Calculated properties

When fluorine diffusion from below toward the Cu(111) surface (2.0 F/nm², subsurface (≤ 2.15 Å deep) → surface, most stable site of each) is calculated with BEEF-vdW + harmonic transition-state theory on rescaled rev-vdW-DF2 geometries and vibrations (remark: not checked against measurements; almost no barrier, so only a formal rate), the log₁₀ rate constant (s⁻¹) at 200 °C is 13.0, the log₁₀ rate constant (s⁻¹) at 300 °C is 13.0 and the log₁₀ rate constant (s⁻¹) at 400 °C is 13.0.

When nitrogen diffusion from below toward the θ-CuAl2(001) surface with Al termination (1.4 N/nm², subsurface (≤ 2.15 Å deep) → surface, most stable site of each) is calculated with r2SCAN+rVV10 + harmonic transition-state theory on rescaled rev-vdW-DF2 geometries and vibrations (remark: not checked against measurements), the log₁₀ rate constant (s⁻¹) at 200 °C is 5.4, the log₁₀ rate constant (s⁻¹) at 300 °C is 6.8 and the log₁₀ rate constant (s⁻¹) at 400 °C is 7.7.

When outward diffusion of F at the Si-terminated C54-TiSi2(111) surface (axes a < b < c, the most weakly bound atom of an adsorbed layer of 10.3 F atoms/nm² (7 per cell), with the others left on the surface, from its most stable site 2.15 to 4.3 Å deep to that up to 2.15 Å deep) is calculated with rev-vdW-DF2 + harmonic transition-state theory (remark: not checked against measurements; the clean surface is partly reconstructed; the layer reconstructs the surface, and other reconstructions may be lower; metastable, as a structure with a displaced host atom lies lower; the saddle leads to a state with a displaced host atom), the log₁₀ rate constant (s⁻¹) at 200 °C is 11.3, the log₁₀ rate constant (s⁻¹) at 300 °C is 11.6 and the log₁₀ rate constant (s⁻¹) at 400 °C is 11.8.

We ran transition-state theory on r2SCAN+rVV10 on the reaction Si-O + HCl → Si-Cl + H-O of one molecule with one Si-O bond in amorphous SiO2 (at one 1.63 Å bond picked for a low transition state, with the attacked Si bonded to 4 O, and the leaving O to 2 Si at an angle of 122° to the bond) (remark: not checked against measurements; a learned potential made the glass; may be several orders of magnitude too high; the highest of 2 saddles; rough, as the saddle's unstable mode wasn't resolved; no tunnelling or back reaction) and found that its log10 of the first-order rate constant in s⁻¹ at 25 °C for a molecule adjacent to the bond is -9.1 and its decadic logarithm of the rate in s⁻¹, normalised per bond, with the dissolved molecules in equilibrium with 1 bar of gas at 25 °C is -9.1.